DFT results

With r2SCAN on HSE06 geometries, we obtain for a vacancy of Hf in monoclinic HfO2 (space group P21/c) (charge -3, spin 1/2, about C1 symmetry, nucleus: O with 2 Hf at 1.91 to 1.95 Å, 2.85 Å from the atom with the most spin) (remark: this charge is never the stable one; in a test radical the isotropic part was over 25% off the all-electron value) an a_iso(¹⁷O) of -4.83 MHz and an A_dip(¹⁷O) (A∥ = A_iso + 2A_dip) of -3.48 MHz.
With PBEsol on HSE06 geometries, we obtain for the carbon–carbon complex (CO–CO) in alpha-quartz silicon dioxide (charge -1, spin 1/2, about C1 symmetry, nucleus: O with 2 Si at 1.59 to 1.63 Å, 3.66 Å from the atom with the most spin) an a_iso(¹⁷O) of -25.6 MHz, an A_dip(¹⁷O) (A∥ = A_iso + 2A_dip) of -1.72 MHz, a ¹⁷O NQCC of -5.18 MHz and a net unpaired spin inside the atomic Voronoi polyhedron of 0.017 electrons.
With PBEsol on HSE06 geometries, we obtain for a substitutional Tc impurity at the Ga site in GaInO₄Zn (space group No. 10) (Ga and Zn ordered in rows, charge +2, spin 1, about Cs symmetry, nucleus: O with 1 Tc at 1.94 Å and 3 In at 2.25 to 2.31 Å, 1.94 Å from the atom with the most spin) an a_iso(¹⁷O) of -0.52 MHz, an A_dip(¹⁷O) (A∥ = A_iso + 2A_dip) of 4.29 MHz, a ¹⁷O NQCC of -2.05 MHz and a net unpaired spin inside the atomic Voronoi polyhedron of 0.117 electrons.
Calculations on an aluminum vacancy (VAl) in theta-aluminium oxide (charge +1, spin 1, on the Al site with 4 O at a mean 1.77 Å, about C1 symmetry, nucleus: O with 1 O at 1.32 Å and 1 Al at 2.07 Å, 6.5 Å from the atom with the most spin) with PBEsol on HSE06 geometries (remark: the state is in doubt) yield an a_iso(¹⁷O) of -12.4 MHz, an A_dip(¹⁷O) (A∥ = A_iso + 2A_dip) of -42.5 MHz, a ¹⁷O NQCC of 14.8 MHz and a net unpaired spin inside the atomic Voronoi polyhedron of 0.502 electrons.
Calculations on the nitrogen–vacancy complex (NO–VO) in beta-gallia (charge 0, spin 1/2, on the O site with 3 Ga at a mean 1.91 Å and the O site with 4 Ga at a mean 2.01 Å, about Cs symmetry, nucleus: O with 3 Ga at 1.84 to 1.95 Å, 3.25 Å from the atom with the most spin, mean of 2 alike) with HSE06 hybrid DFT (remark: this charge is never the stable one) yield an a_iso(¹⁷O) of -13.2 MHz, an A_dip(¹⁷O) (A∥ = A_iso + 2A_dip) of -1.87 MHz, a ¹⁷O NQCC of 4.93 MHz, an EFG asymmetry parameter η of 0.41, a net unpaired spin inside the atomic Voronoi polyhedron of 0.022 electrons and a site-projected net spin of s character (PAW sphere) of 0.002 electrons.
With DD-PBE0 on HSE06 geometries, we obtain for the nitrogen–vacancy complex (NO–VO) in cassiterite (stannic oxide) (charge +2, spin 1/2, about C2v symmetry, nucleus: O with 3 Sn at 2.06 to 2.08 Å, 2.99 Å from the atom with the most spin, mean of 4 alike) an a_iso(¹⁷O) of -0.09 MHz, an A_dip(¹⁷O) (A∥ = A_iso + 2A_dip) of -1.34 MHz, a ¹⁷O NQCC of 6.32 MHz and a net unpaired spin inside the atomic Voronoi polyhedron of 0.005 electrons.
With r2SCAN on HSE06 geometries, we obtain for the oxygen–oxygen complex (O_i–O_i) in monoclinic zirconium oxide (charge +1, spin 1/2, about C1 symmetry, nucleus: O with 1 O at 1.45 Å and 3 Zr at 2.14 to 2.37 Å, part of the defect, 3.83 Å from the atom with the most spin) (remark: in a test radical the isotropic part was over 25% off the all-electron value) an a_iso(¹⁷O) of 0.62 MHz and an A_dip(¹⁷O) (A∥ = A_iso + 2A_dip) of -0.16 MHz.
With DD-PBE0 on HSE06 geometries, we obtain for F on O's site next to a vacancy of Zn in wurtzite ZnO (space group P63mc) (charge +1, spin 1, about Cs symmetry, nucleus: O with 4 Zn at 1.95 to 1.98 Å, 3.03 Å from the atom with the most spin, mean of 2 alike) an a_iso(¹⁷O) of -1.67 MHz, an A_dip(¹⁷O) (A∥ = A_iso + 2A_dip) of -2.93 MHz, a ¹⁷O NQCC of -0.62 MHz and a net unpaired spin inside the atomic Voronoi polyhedron of 0.031 electrons.